Computed values

1. wurtzite ZnO (P6_3mc, no. 186), Te substituting for O, on 1 of 24 sublattice sites: r2SCAN+D3(BJ) substitutional energy 4.5 eV
2. Hf2Ru6C (Fm-3m): HSE06 hybrid DFT density of states N(E) averaged over approximately EF ± 0.4 eV 0.579 states/eV per atom
3. K4AgCl5(100) (I4, no. 79), 4.8 Å thick layer: r2SCAN+D4 ionization energy 5.2 eV
4. La2Co3RuGe4 (P-4m2, no. 115): r2SCAN+rVV10 density of states N(E) averaged over approximately EF ± 0.4 eV 0.575 states/eV per atom, spin polarization near the Fermi level 7.36 %, highest spin magnetic moment among all atomic sites 0.904 μ_B
5. CsCaMnCl6 (C2, no. 5): HSE06 hybrid DFT net magnetization 0.4 μB per atom
6. LaNi2Zn5 (Immm, no. 71): HSE06 hybrid DFT calculated bandgap energy 0.0 eV
7. Co(0001) (P6/mmm, no. 191), 11.2 Å thick layer: r2SCAN meta-GGA electron work function 4.9 eV; vs measured: Co (P63/mmc): work function 5.2 eV (single crystal, (0001) face, angle-resolved photoemission)
8. MnCoAlB2 (Amm2), (010) surface, 7.2 Å film: r2SCAN meta-GGA density of states N(E) averaged over approximately EF ± 0.2 eV 0.349 states/eV per atom, spin polarization near the Fermi level -10.56 %, highest spin magnetic moment among all atomic sites 3.482 μ_B
9. CdZn7O8 (P3m1, no. 156), neutral O vacancy (site 1 of 8), 48 atoms per supercell: HISS calculated widest band gap in the vicinity of the Fermi level 1.415 eV, calculated E_gap (HOMO-LUMO) 1.415 eV
10. MgYZn4 (P6/mmm, no. 191): r2SCAN meta-GGA length of lattice vector a 4.290 Å, unit-cell parameter c 6.853 Å
11. Mg2Cd3S4Te (I-4m2, no. 119), Cu substituting for Mg, x_Cu = 25%: DD-r2SCANH net spin magnetisation per cell 1 μ_B, highest spin magnetic moment among all atomic sites 0.584 μ_B
12. KMnSbCl6 (P312, no. 149), neutral Cu interstitial, 27 atoms per supercell, pure elements as reference: DFT (PBEsol) defect formation energy 1.5 eV
13. Ti3GaN(100) (P4/mbm, no. 127), 8.5 Å thick layer: r2SCAN meta-GGA electron work function 2.7 eV
14. LiAg2PSe4 (I-42m, no. 121): DFT (PBEsol) calculated bandgap energy 0.8 eV
15. 2H-NbSe2: r2SCAN+D3(BJ) density of states N(E) averaged over approximately EF ± 0.4 eV 0.712 states/eV per atom
16. Cs2CuAuCl6(100) (I4/mmm, no. 139), 7.1 Å thick layer: HSE06 hybrid DFT electron affinity 4.7 eV
17. alpha-cristobalite SiO2, C substituting for O, x_C = 6.25%: rMS-RPBEl net spin magnetisation per cell 2 μ_B, highest spin magnetic moment among all atomic sites 0.846 μ_B
18. Fe5Rh (C2/m, no. 12): MGGAC calculated bandgap energy 0.0 eV
19. CsNiC3N3S3 (P2_1/c, no. 14): optB88-vdW highest spin magnetic moment among all atomic sites 1.412 μ_B
20. Li2MgZrSe4 (P2/m, no. 10): DFT (PBEsol) V/N 20 Å3/atom
21. ErH3O3 (P63/m), (0001) surface, 7.0 Å film: DFT (PBEsol) (remark: not the ground state) ionization energy 4.5 eV
22. Ta3Nb2C2N3 (P3m1, no. 156), neutral N vacancy (next to 6 Ta), 40 atoms per supercell: DFT (PBEsol) density of states N(E) averaged over approximately EF ± 0.4 eV 0.427 states/eV per atom
23. FeCoNiAl (F-43m), neutral Co vacancy, 32-atom cell, from the pure elements: rMS-RPBEl (remark: doubtful: it includes the strain energy of another functional's geometry) defect formation energy 1.1 eV
24. Mn4SnSb3 (P-6m2, no. 187): PBEsol+DMFT largest paramagnetic-state d-shell local moment at long times 2.889 μ_B, largest instantaneous d-electron local moment 3.170 μ_B